DFT results

- BaHf2As2 (I4/mmm): r2SCAN mean atomic volume 26.0 Å^3/atom
- MgCN2 (R-3m, rhombohedral): LDA mean atomic volume 10.4 Å^3/atom
- HfGa2Al (I4/mmm, tetragonal): PET-OMat-S (machine-learned potential) mean atomic volume 17.3 Å^3/atom
- Cu2HgGeTe2SSe (Cm, monoclinic), -2.4% uniaxial strain along [001]: PBEsol mean atomic volume 24.2 Å^3/atom
- Be6ZnS2Se5 (R3m, rhombohedral): r2SCAN mean atomic volume 17.2 Å^3/atom
- Pt7Ni2 (P-31m, trigonal), at 7.5 GPa: PET-OMat-S (machine-learned potential) mean atomic volume 14.3 Å^3/atom
- Ir2In3 (P-3m1): vdW-DF-C09 mean atomic volume 19.6 Å^3/atom
- TiNb2AlC3 (R3m, rhombohedral): MACE-MPA-0 (machine-learned potential) mean atomic volume 11.8 Å^3/atom
- GeCu2O4 (Fddd), +2% biaxial strain in the (110) plane: r2SCAN mean atomic volume 11.1 Å^3/atom
- MgCdZn3Se5 (Imm2): PET-MAD-S 1.6 (machine-learned potential) mean atomic volume 24.6 Å^3/atom
- LiIn2BiS2 (I-4m2): PBEsol mean atomic volume 26.6 Å^3/atom
- YGa4AlP6 (P3m1, trigonal): r2SCAN mean atomic volume 21.9 Å^3/atom
- KScSSe (P3m1, trigonal): PET-OMat-S (machine-learned potential) mean atomic volume 27.2 Å^3/atom
- La6ZnGaIn4 (I4/mmm): PBEsol mean atomic volume 28.1 Å^3/atom
- HgIn4As4Se (R3m): PBEsol mean atomic volume 28.3 Å^3/atom
- N3Cl (Cmc21, orthorhombic), at 8 GPa: LDA mean atomic volume 11.7 Å^3/atom